DFT results

tetragonal TmAgTe2 (for T = 300 K) was studied in r²SCAN+rVV10, where its κL along a equals 1.3 W/(m·K), its κph ∥ b equals 1.3 W/(m·K) and its c-axis phonon thermal conductivity kph equals 1.2 W/(m·K).

MgCr2SnSe6 (space group R3, rhombohedral) (for T = 300 K) was studied in r2SCAN, where its phononic part of the thermal conductivity equals 4.4 W/(m·K), its isotopically pure κph equals 4.5 W/(m·K), its κph with boundary scattering for 100 nm grains equals 2.5 W/(m·K), its thermal diffusivity due to phonons equals 2.5 mm²/s, its CV equals 1.76 MJ/(m³ K) and its heat-capacity-weighted phonon–phonon linewidth in per cent of frequency equals 1.2.

Within r2SCAN, CsTlO2 (space group R-3m, rhombohedral) (for T = 300 K) is found to have a phononic part of the thermal conductivity of 3.2 W/(m·K), an isotopically pure κph of 3.2 W/(m·K), a κph with boundary scattering for 100 nm grains of 2.7 W/(m·K), a thermal diffusivity due to phonons of 1.6 mm²/s, a CV of 2.06 MJ/(m³ K) and a heat-capacity-weighted phonon–phonon linewidth in per cent of frequency of 5.8.

Within r2SCAN, ordered Sr0.2Ca0.8S (space group C2/m, monoclinic) (for T = 300 K) is found to have a phononic part of the thermal conductivity of 9.1 W/(m·K), an isotopically pure κph of 9.4 W/(m·K), a κph with boundary scattering for 100 nm grains of 5.9 W/(m·K), a thermal diffusivity due to phonons of 5.7 mm²/s, a CV of 1.60 MJ/(m³ K) and a heat-capacity-weighted phonon–phonon linewidth in per cent of frequency of 0.78.

BaZr4(PO4)6 (space group R-3, rhombohedral) (for T = 300 K) was studied in r2SCAN, where its κL along a equals 1.1 W/(m·K), its κph ∥ b equals 1.1 W/(m·K) and its c-axis phonon thermal conductivity kph equals 1.2 W/(m·K).

YMnGeO5 (space group P-1) (at 300 K) was studied in r²SCAN+U, where its phononic part of the thermal conductivity equals 3.9 W/(m·K), its isotopically pure κph equals 3.9 W/(m·K), its κph with boundary scattering for 100 nm grains equals 3.0 W/(m·K), its thermal diffusivity due to phonons equals 1.5 mm²/s, its CV equals 2.62 MJ/(m³ K) and its heat-capacity-weighted phonon–phonon linewidth in per cent of frequency equals 2.2.

CaMg6ZnO8 (space group P4/mmm, tetragonal) (for T = 300 K) was studied in r2SCAN, where its phononic part of the thermal conductivity equals 12 W/(m·K), its isotopically pure κph equals 12 W/(m·K), its κph with boundary scattering for 100 nm grains equals 6.4 W/(m·K), its thermal diffusivity due to phonons equals 3.6 mm²/s, its CV equals 3.22 MJ/(m³ K) and its heat-capacity-weighted phonon–phonon linewidth in per cent of frequency equals 2.1.

Within r²SCAN+rVV10, Mg2HgCdSe4 (space group I-42m) (at 300 K) is found to have a phononic part of the thermal conductivity of 1.9 W/(m·K), an isotopically pure κph of 1.9 W/(m·K), a κph with boundary scattering for 100 nm grains of 1.3 W/(m·K), a thermal diffusivity due to phonons of 1.3 mm²/s, a CV of 1.43 MJ/(m³ K) and a heat-capacity-weighted phonon–phonon linewidth in per cent of frequency of 2.6.

Zn2GaPN4 (space group I-4) (at 300 K) was studied in r2SCAN, where its phononic part of the thermal conductivity equals 44 W/(m·K), its isotopically pure κph equals 47 W/(m·K), its κph with boundary scattering for 100 nm grains equals 13 W/(m·K), its thermal diffusivity due to phonons equals 17 mm²/s, its CV equals 2.61 MJ/(m³ K) and its heat-capacity-weighted phonon–phonon linewidth in per cent of frequency equals 0.75.

Sb3O4F (space group P21/c, monoclinic) (for T = 600 K) was studied in r2SCAN, where its phononic part of the thermal conductivity equals 0.88 W/(m·K), its isotopically pure κph equals 0.88 W/(m·K), its κph with boundary scattering for 100 nm grains equals 0.82 W/(m·K), its thermal diffusivity due to phonons equals 0.39 mm²/s, its CV equals 2.25 MJ/(m³ K) and its heat-capacity-weighted phonon–phonon linewidth in per cent of frequency equals 7.3.

Within r2SCAN, K2Ti(IO3)6 (space group R-3, rhombohedral) (for T = 600 K) is found to have a κL along a of 1.1 W/(m·K), a κph ∥ b of 1.1 W/(m·K) and a c-axis phonon thermal conductivity kph of 0.97 W/(m·K).

DyMoO4F (space group P21/c, monoclinic) (for T = 300 K) was studied in r2SCAN, where its phononic part of the thermal conductivity equals 2.5 W/(m·K), its isotopically pure κph equals 2.5 W/(m·K), its κph with boundary scattering for 100 nm grains equals 1.9 W/(m·K), its thermal diffusivity due to phonons equals 1.1 mm²/s, its CV equals 2.28 MJ/(m³ K) and its heat-capacity-weighted phonon–phonon linewidth in per cent of frequency equals 2.9.

wurtzite-stannite Ag2ZnSiS4 (for T = 300 K) was studied in r2SCAN, where its κL along a equals 1.3 W/(m·K), its κph ∥ b equals 0.68 W/(m·K) and its c-axis phonon thermal conductivity kph equals 0.97 W/(m·K).

indium gallium zinc oxide (space group R3m, rhombohedral) (for T = 300 K) was studied in r2SCAN, where its phononic part of the thermal conductivity equals 22 W/(m·K), its isotopically pure κph equals 23 W/(m·K), its κph with boundary scattering for 100 nm grains equals 10 W/(m·K), its thermal diffusivity due to phonons equals 8.1 mm²/s, its CV equals 2.77 MJ/(m³ K) and its heat-capacity-weighted phonon–phonon linewidth in per cent of frequency equals 1.4.

Sn2Se3S (space group Pm) (at 300 K) was studied in r²SCAN+rVV10, where its κL along a equals 1.4 W/(m·K), its κph ∥ b equals 9.4 W/(m·K) and its c-axis phonon thermal conductivity kph equals 9.3 W/(m·K).

palladium phosphide sulfide (space group Pbcn, orthorhombic) (for T = 300 K) was studied in r²SCAN+rVV10, where its phononic part of the thermal conductivity equals 22 W/(m·K), its isotopically pure κph equals 23 W/(m·K), its κph with boundary scattering for 100 nm grains equals 9.4 W/(m·K), its thermal diffusivity due to phonons equals 12 mm²/s, its CV equals 1.95 MJ/(m³ K) and its heat-capacity-weighted phonon–phonon linewidth in per cent of frequency equals 0.56.

Within r²SCAN+U, Ba3Fe3TaSi2O14 (space group P321) (at 600 K) is found to have a phononic part of the thermal conductivity of 1.3 W/(m·K), an isotopically pure κph of 1.3 W/(m·K), a κph with boundary scattering for 100 nm grains of 1.2 W/(m·K), a thermal diffusivity due to phonons of 0.52 mm²/s, a CV of 2.60 MJ/(m³ K) and a heat-capacity-weighted phonon–phonon linewidth in per cent of frequency of 6.7.

L21 Co2FeGe (for T = 600 K) was studied in r2SCAN (remark: metallic, and in good metals electrons carry most of the heat; the lattice part leaves out scattering by electrons, so may be too high), where its phononic part of the thermal conductivity equals 13 W/(m·K), its isotopically pure κph equals 13 W/(m·K), its κph with boundary scattering for 100 nm grains equals 11 W/(m·K), its thermal diffusivity due to phonons equals 3.7 mm²/s, its CV equals 3.49 MJ/(m³ K) and its heat-capacity-weighted phonon–phonon linewidth in per cent of frequency equals 1.1.

Within r2SCAN, Al5C3N (space group P63mc) (at 300 K) is found to have a κL along a of 29 W/(m·K), a κph ∥ b of 29 W/(m·K) and a c-axis phonon thermal conductivity kph of 20 W/(m·K).

Within r²SCAN+rVV10, TlNbOBr4 (space group C2, monoclinic) (for T = 300 K) is found to have a phononic part of the thermal conductivity of 0.97 W/(m·K), an isotopically pure κph of 0.98 W/(m·K), a κph with boundary scattering for 100 nm grains of 0.88 W/(m·K), a thermal diffusivity due to phonons of 0.68 mm²/s, a CV of 1.42 MJ/(m³ K) and a heat-capacity-weighted phonon–phonon linewidth in per cent of frequency of 5.9.

Within r²SCAN+U, Ba3CoScO6 (space group R-3c, rhombohedral) (for T = 600 K) is found to have a phononic part of the thermal conductivity of 3.8 W/(m·K), an isotopically pure κph of 3.8 W/(m·K), a κph with boundary scattering for 100 nm grains of 3.1 W/(m·K), a thermal diffusivity due to phonons of 1.4 mm²/s, a CV of 2.65 MJ/(m³ K) and a heat-capacity-weighted phonon–phonon linewidth in per cent of frequency of 3.7.

CdAlSbS (space group R3m, rhombohedral) (for T = 600 K) was studied in r²SCAN+rVV10, where its κL along a equals 4.4 W/(m·K), its κph ∥ b equals 4.4 W/(m·K) and its c-axis phonon thermal conductivity kph equals 3.7 W/(m·K).

RhSnSbO6 (space group P42nm, tetragonal) (for T = 600 K) was studied in r2SCAN, where its phononic part of the thermal conductivity equals 15 W/(m·K), its isotopically pure κph equals 15 W/(m·K), its κph with boundary scattering for 100 nm grains equals 9.8 W/(m·K), its thermal diffusivity due to phonons equals 4.5 mm²/s, its CV equals 3.29 MJ/(m³ K) and its heat-capacity-weighted phonon–phonon linewidth in per cent of frequency equals 1.4.

Within r²SCAN+rVV10, Ba2OI2 (space group Ibam, orthorhombic) (for T = 300 K) is found to have a phononic part of the thermal conductivity of 1.0 W/(m·K), an isotopically pure κph of 1.0 W/(m·K), a κph with boundary scattering for 100 nm grains of 0.85 W/(m·K), a thermal diffusivity due to phonons of 0.89 mm²/s, a CV of 1.12 MJ/(m³ K) and a heat-capacity-weighted phonon–phonon linewidth in per cent of frequency of 3.4.